Simulation summary

PBEsol predicts that ZrO in P4/nmm (remark: without LO-TO splitting) has a highest zone-center phonon of 489 cm-1.

rVV10 gives ordered InSbS1.5Se1.5 in R3m (under biaxial strain of +1% in the (0001) plane) (remark: without LO-TO splitting) a highest zone-center phonon of 248 cm-1.

r2SCAN predicts that Zr4V3CrGe4 in C2/m (at 15 GPa) (remark: without LO-TO splitting) has a highest zone-center phonon of 349 cm-1.

r2SCAN predicts that ordered CaZnSe0.5S1.5 in C2 (remark: without LO-TO splitting) has a highest zone-center phonon of 331 cm-1.

r2SCAN+D3(BJ)-ATM predicts that Ca2LaNbO6 in C2/m (remark: without LO-TO splitting) has a highest zone-center phonon of 759 cm-1.

vdW-DF2 gives Mg6ZrO8 in Fm-3m (remark: without LO-TO splitting) a highest zone-center phonon of 657 cm-1.

r2SCAN predicts that Pd3Cu2Ge in Cmmm (remark: without LO-TO splitting) has a highest zone-center phonon of 216 cm-1.

PET-OMat-S (machine-learned potential) predicts that MoZr2C3 in P3m1 (remark: without LO-TO splitting) has a highest zone-center phonon of 640 cm-1.

PBEsol predicts that Al3PAsSb in P3m1 (remark: without LO-TO splitting) has a highest zone-center phonon of 435 cm-1.

r2SCAN predicts that ScInW2N6 in Pm (-1% biaxial strain in the (100) plane) (remark: without LO-TO splitting) has a highest zone-center phonon of 983 cm-1.

PET-OMat-S (machine-learned potential) gives ordered Cs0.5Na0.5GeH3 in Pm (remark: without LO-TO splitting) a highest zone-center phonon of 1762 cm-1.

r2SCAN gives Ag2MgGeSe2Te2 in C2 (remark: without LO-TO splitting) a highest zone-center phonon of 272 cm-1.

PBEsol predicts that Rb4ZnAs2 in R-3m (remark: without LO-TO splitting) has a highest zone-center phonon of 322 cm-1.

LDA predicts that CaAg2Te2 in P-3m1 (remark: without LO-TO splitting) has a highest zone-center phonon of 181 cm-1.

PBEsol gives SrSnSb2O8 in C2/m (remark: without LO-TO splitting) a highest zone-center phonon of 782 cm-1.

PBEsol predicts that ordered Mg0.2Cd0.4Zn0.4Se in Imm2 (with the lattice vectors of MgCd2Zn2S5) (remark: without LO-TO splitting) has a highest zone-center phonon of 375 cm-1.

PBEsol predicts that LaPdIn2Si in Imm2 (remark: without LO-TO splitting) has a highest zone-center phonon of 328 cm-1.

PBEsol predicts that CdPt2Si2 in C2/m (remark: without LO-TO splitting) has a highest zone-center phonon of 409 cm-1.

HSE06 gives AgZn2GaSe4 in I-42m (remark: without LO-TO splitting) a highest zone-center phonon of 250 cm-1.

r2SCAN gives ScYO3 in R-3 (remark: without LO-TO splitting) a highest zone-center phonon of 620 cm-1.

HSE06 predicts that CaPdAl6 in P4/mmm ((001)-plane biaxial strain: -2.4%, cell clamped out of plane) (remark: without LO-TO splitting) has a highest zone-center phonon of 439 cm-1.

r2SCAN gives cesium iodate (CsIO3) in R3m (with the lattice vectors of RbIO3) (remark: without LO-TO splitting) a highest zone-center phonon of 760 cm-1.

r2SCAN gives CdPtSn2O6 in Cmmm (at 3 GPa) (remark: without LO-TO splitting) a highest zone-center phonon of 744 cm-1.

PET-OMat-S (machine-learned potential) gives Gd3CoSn in Pm-3m (remark: without LO-TO splitting) a highest zone-center phonon of 165 cm-1.

MACE-MPA-0 (machine-learned potential) predicts that Ba5Bi2OSe in P4/mmm (on the lattice of Ba5Bi2OTe) (remark: without LO-TO splitting) has a highest zone-center phonon of 149 cm-1.

PBEsol predicts that NbV5 in P-3m1 (remark: without LO-TO splitting) has a highest zone-center phonon of 271 cm-1.

LDA gives HgZnSe2 in I-42d (at 4.5 GPa) (remark: without LO-TO splitting) a highest zone-center phonon of 275 cm-1.

SevenNet-l3i5 (machine-learned potential) predicts that Ru2O3 in C2/c (remark: without LO-TO splitting) has a highest zone-center phonon of 609 cm-1.

r2SCAN+D3(BJ) predicts that Ca2Al2O5 in Ima2 (remark: without LO-TO splitting) has a highest zone-center phonon of 835 cm-1.

PET-OMat-S (machine-learned potential) predicts that CaCo2O6 in P-31m (+2.25% uniaxial strain along [11-20], other dimensions held) (remark: without LO-TO splitting) has a highest zone-center phonon of 622 cm-1.

r2SCAN predicts that ZrFeRhGa in F-43m (at 9 GPa) (remark: without LO-TO splitting) has a highest zone-center phonon of 252 cm-1.

EAM (force field) predicts that delta-Pd2Al3 (under biaxial strain of +2% in the (11-20) plane) (remark: without LO-TO splitting) has a highest zone-center phonon of 314 cm-1.